Calculated properties

Formula & Case & Method & Remark & q(EF = E_VBM), 4H-SiC [e] & Stable charge q for a Fermi energy at the 4H-SiC conduction-band edge [e] \\
\hline
C vacancy with 4 N in place of 4 Si beside it near the interface of SiO2 on the polar faces of 4H-SiC & 3.8 Å from the SiO2/4H-SiC(0001) Si-face interface (interface 1), on the 4H-SiC side & r²SCAN & one site in one model; shallow levels aren't counted; includes a wider rearrangement of the stack & 3 & 0.00 \\